DFT results

- a-Al₂O₃ with a surface OH coverage of 7.2 per nm², inhibitor layer of tris(dimethylamino)(methyl)silane (bound by SiMe(NMe2)3 + H* → SiC5H15N2* + C2H7N), supercell area of 1.11 nm²: optB88-vdW//r²SCAN+rVV10 (remark: r2SCAN+rVV10 missed its lab check on layers' densities and losses; one patch of a glass that a learned potential made; the full layer is bonded otherwise than a lone molecule; the slab has a lower form) reaction energy per added molecule (from 0.9 to 1.8 per nm²) -1.53 eV, reaction energy per added molecule (from 1.8 to 2.7 per nm²) -0.38 eV
- a-SiO₂ with a surface OH coverage of 4.1 per nm², inhibitor layer of CF3C2H4SH (bound by CF3C2H4SH + OH* → C3H4SF3* + H2O), supercell area of 1.45 nm²: optB88-vdW//r²SCAN+rVV10 (remark: r2SCAN+rVV10 missed its lab check on layers' densities and losses; one patch of a glass that a learned potential made; the slab has a lower form; this layer may not form) reaction energy per added molecule (from 0 to 0.7 per nm²) 0.10 eV, reaction energy per added molecule (from 0.7 to 1.4 per nm²) 0.27 eV, reaction energy per added molecule (from 1.4 to 2.1 per nm²) 0.20 eV, reaction energy per added molecule (from 2.1 to 2.8 per nm²) 0.25 eV
- bare monoclinic HfO2(-111), ordered monolayer of the sulfonic acid C10H5F17O3S (R-SO3H → RSO3* + H*, R = 1H,1H,2H,2H-perfluorodecyl, H* on a surface anion): rev-vdW-DF2 (remark: not checked against measurements; a small difference, which magnifies errors) reaction energy per added molecule (on going from 2.29 to 3.44 per nm², negative if favourable) -2.8 eV
- clean W(110) surface, inhibitor layer of octylphosphonic acid (bound by OctPO3H2 → PC8H18O3* + ½ H2), supercell area of 1.48 nm²: optB88-vdW//r²SCAN+rVV10 (remark: r2SCAN+rVV10 missed its lab check on layers' densities and losses) reaction energy per added molecule (from 4 to 4.7 per nm²) -2.99 eV
- clean Mo(110) surface, inhibitor layer of octylphosphonic acid (bound by OctPO3H2 → PC8H18O3* + ½ H2), supercell area of 1.54 nm²: optB88-vdW//r²SCAN+rVV10 (remark: r2SCAN+rVV10 missed its lab check on layers' densities and losses) reaction energy per added molecule (from 0 to 0.7 per nm²) -3.41 eV, reaction energy per added molecule (from 0.7 to 1.3 per nm²) -3.49 eV, reaction energy per added molecule (from 1.3 to 2 per nm²) -3.23 eV, reaction energy per added molecule (from 2 to 2.6 per nm²) -3.29 eV, reaction energy per added molecule (from 2.6 to 3.3 per nm²) -3.68 eV, reaction energy per added molecule (from 3.3 to 3.9 per nm²) -4.12 eV
- bare Ru(0001), inhibitor layer of trichloro(propyl)silane (bound by Si(nPr)Cl3 → SiC3H7Cl* + 2 Cl*), 1.57 nm² cell: rev-vdW-DF2//r²SCAN+rVV10 (remark: r2SCAN+rVV10 missed its lab check on layers' densities and losses; the first product reacted further) reaction energy per added molecule (from 0 to 0.6 per nm²) -3.79 eV, reaction energy per added molecule (from 0.6 to 1.3 per nm²) -3.71 eV, reaction energy per added molecule (from 1.3 to 1.9 per nm²) -2.82 eV
- pristine TiN(100), inhibitor layer of pyrrole (bound by pyrrole → C4H4N* + ½ H2), supercell area of 1.78 nm²: optB88-vdW//r²SCAN+rVV10 (remark: r2SCAN+rVV10 missed its lab check on layers' densities and losses) reaction energy per added molecule (from 3.9 to 4.5 per nm²) -0.18 eV
- clean Cu₂O(111), ordered monolayer of the thiol C2H6S (R-SH → RS* + H*, R = ethyl, H* on a surface anion): r²SCAN+rVV10 on rev-vdW-DF2 geometries (remark: not checked against measurements; a non-stoichiometric surface may be more stable; a small difference, which magnifies errors; at one density or more, the molecules pull a cation off the surface, and may etch it; at one density or more, includes a rearrangement of the surface) reaction energy per added molecule (on going from 3.23 to 4.84 per nm², negative if favourable) -1.8 eV